LiIrBi2O6 (space group R3, No. 146), lead dopant on a bismuth site (Pb(Bi)) (site 1 of 2), 1 in every 8 substituted by r²SCAN -> cell length a 5.604 Å, cell length c 13.91 Å, doped-site bond distance d_avg, averaged over the 6 nearest neighbours 2.379 Å, change in average atomic volume -0.079 %
Mg2Hg3Zn2Te7 (space group Cm), Sb substituting for Te (site 5 of 7), 7.14% Sb by r²SCAN -> cell length a 19.86 Å, unit-cell parameter b 4.482 Å, cell length c 11.12 Å, doped-site bond distance d_avg, averaged over the 4 nearest neighbours 2.712 Å, change in average atomic volume -0.228 %
K2CuO2, (110)-oriented slab, approximately 11 Å thick, indexed in the unit cell of the ordered structure by PBEsol+DMFT -> max. long-lived d moment (PM state) 0.838 Bohr magnetons, largest equal-time local magnetic moment of any d shell 0.980 Bohr magnetons
Sr3Ni4Sb4 (space group I-42m, No. 121) by optB88-vdW -> density of electronic states g(E) within roughly 0.4 eV on either side of the Fermi level 0.683 states/eV per atom
HfAu5 (space group C2/m, No. 12), (100) surface plane, 4.4 Å slab by MACE-MPA-0 (machine-learned potential) -> surface formation energy 0.88 J m⁻²
BaNi2P2O8 (space group R-3), Ge substituting for P, 1 in 8 by r²SCAN (remark: not the ground state) -> total spin moment per cell 15 Bohr magnetons, largest local spin magnetic moment μ_spin 1.681 Bohr magnetons
B2NP (space group P-4m2, No. 115) by r2SCAN-L -> calculated width of the largest electronic gap close to E_F 1.393 eV, calculated energy gap between occupied and unoccupied states 1.393 eV
Ca2Pt7CuP3 (space group I-4m2, No. 119), neutral platinum monovacancy (V(Pt)) (site 3 of 4), periodic cell with 26 atoms by r²SCAN -> density of electronic states g(E) within roughly 0.4 eV on either side of the Fermi level 0.398 states/eV per atom
Sc5Zn4Al (space group P4/mmm, No. 123), (101) surface plane, 13.0 Å slab by HSE -> density of electronic states g(E) within roughly 0.2 eV on either side of the Fermi level 0.541 states/eV per atom
niobium monosulfide (space group P3m1, No. 156), cadmium dopant on a niobium site (Cd(Nb)), 1 in every 18 substituted by SCAN+rVV10 -> density of electronic states g(E) within roughly 0.4 eV on either side of the Fermi level 0.586 states/eV per atom
Hg3Zn3Se2Te4 (space group Cm), neutral Se-on-Te antisite (next to 3 Hg and 1 Zn), 36-atom cell by r²SCAN -> mean radial shift ⟨Δr⟩ of the defect's first neighbours (negative if inward) -0.123 Å, largest displacement of a host atom 0.173 Å
Li3UO4 (space group I4/mmm, No. 139), (100) surface plane, 8.9 Å slab by GGA-PBEsol (remark: doubtful) -> E_vac − E_F 2.08 eV
InGaN2 (space group Cm, No. 8), carbon dopant on a nitrogen site (C(N)) (site 8 of 8), 1 in every 16 substituted by r²SCAN -> ΔE_sub 3.23 eV
Ni2CuAl5 (space group R3m) by HSE -> calculated band-gap energy 0.00 eV
Ca6SnSiO2 (space group Fm-3m) by revTPSS -> calculated band-gap energy 0.00 eV
L12-ordered AgCu3 by r²SCAN -> cell length a 3.731 Å
AuAgIn4 (space group P4/mmm, No. 123), (101) surface plane, 3.8 Å slab by r²SCAN (remark: doubtful) -> E_vac − E_F 4.01 eV
MnP-type palladium monosilicide, arsenic dopant on a silicon site (As(Si)), 1 in every 16 substituted by r2SCAN-L -> density of electronic states g(E) within roughly 0.4 eV on either side of the Fermi level 0.300 states/eV per atom
cadmium oxide (space group P63mc, No. 186), neutral cadmium self-interstitial (Cd(i)), supercell size: 32 atoms, chemical potential limit: O-rich by SCAN+rVV10 (remark: doubtful: it includes the strain energy of another functional's geometry) -> E_form 4.22 eV
PtPd5 (space group P-6m2) by PET-OMAD-S (machine-learned potential) (remark: without LO-TO splitting) -> highest Γ-point phonon frequency 221 cm⁻¹
CaCu2Al (space group R3m, No. 160), (11-20) surface plane, 4.2 Å slab by HSE12s -> density of electronic states g(E) within roughly 0.2 eV on either side of the Fermi level 0.678 states/eV per atom
YCoAl5 (space group P4/mmm, No. 123), neutral yttrium monovacancy (V(Y)), periodic cell with 28 atoms by GGA-PBEsol -> density of electronic states g(E) within roughly 0.4 eV on either side of the Fermi level 0.373 states/eV per atom
La8Ge5Te (space group I-4, No. 82), neutral lanthanum monovacancy (V(La)) (9-fold site), 28-atom supercell, referenced to the pure elements by r²SCAN -> E_form 1.97 eV
LaPtInGa2 (space group P4/nmm, No. 129), neutral lanthanum monovacancy (V(La)), 30-atom supercell, referenced to the pure elements by HSE (remark: doubtful: it includes the strain energy of another functional's geometry) -> E_form 4.44 eV